- 3C-SiC (F-43m) containing 1.5×10²¹ cm⁻³ of substitutional In_C (3.12% of the C sublattice), periodic array of neutral dopants, at the undoped r2SCAN lattice, no spin-orbit coupling: DFT (r2SCAN) (remark: not checked against measurements) calculated mean energy of the second-lowest majority-spin impurity band in the gap (above the valence band edge) 1.61 eV, calculated bottom of the second-lowest majority-spin impurity band in the gap (above the valence band edge) 1.48 eV, calculated top of the second-lowest majority-spin impurity band in the gap (above the valence band edge) 1.83 eV, filling of the second-lowest majority-spin impurity band in the gap 100 %, share on In of the second-lowest majority-spin impurity band in the gap 31 %, proportion of the second-lowest in-gap impurity band localised on the neighbours of In (majority spin) 24 %
- 3C-SiC (F-43m) containing 3.0×10²¹ cm⁻³ of substitutional Al_C (6.25% of the C sublattice), periodic array of neutral dopants, at the undoped r2SCAN lattice, no spin-orbit coupling: DFT (r2SCAN) (remark: not checked against measurements; its carriers are neither clearly free nor bound; the valence band edge is ill-defined) calculated mean energy of the second-lowest majority-spin impurity band in the gap (above the valence band edge) 1.05 eV, calculated bottom of the second-lowest majority-spin impurity band in the gap (above the valence band edge) 0.69 eV, calculated top of the second-lowest majority-spin impurity band in the gap (above the valence band edge) 1.39 eV, filling of the second-lowest majority-spin impurity band in the gap 97 %, share on Al of the second-lowest majority-spin impurity band in the gap 20 %, proportion of the second-lowest in-gap impurity band localised on the neighbours of Al (majority spin) 29 %
- 4H-SiC (P63mc) with a substitutional Bi concentration of 1.3×10²¹/cm³ (2.78% of C lattice sites), periodic array of neutral dopants, site beside 4 Si (hexagonal), at the undoped r2SCAN lattice, site symmetry 3m, no spin-orbit coupling: LAK on r2SCAN geometries (remark: not checked against measurements; another form is close in energy, and other methods may prefer it; its carriers are neither clearly free nor bound; the valence band edge is ill-defined) calculated mean energy of the second-lowest majority-spin impurity band in the gap (above the valence band edge) 0.72 eV, calculated bottom of the second-lowest majority-spin impurity band in the gap (above the valence band edge) 0.36 eV, calculated top of the second-lowest majority-spin impurity band in the gap (above the valence band edge) 1.00 eV, filling of the second-lowest majority-spin impurity band in the gap 100 %, share on Bi of the second-lowest majority-spin impurity band in the gap 30 %, proportion of the second-lowest in-gap impurity band localised on the neighbours of Bi (majority spin) 15 %
- SnO2:Mo (P42/mnm, 2.08% of Sn sites, [Mo] = 5.7×10²⁰ cm⁻³), periodic array of neutral dopants, at the undoped r2SCAN lattice, no spin-orbit coupling: TASK on r2SCAN geometries (remark: not checked against measurements) calculated mean energy of the second-lowest majority-spin impurity band in the gap (above the valence band edge) 2.53 eV, calculated bottom of the second-lowest majority-spin impurity band in the gap (above the valence band edge) 2.53 eV, calculated top of the second-lowest majority-spin impurity band in the gap (above the valence band edge) 2.54 eV, filling of the second-lowest majority-spin impurity band in the gap 99 %, share on Mo of the second-lowest majority-spin impurity band in the gap 72 %, proportion of the second-lowest in-gap impurity band localised on the neighbours of Mo (majority spin) 19 %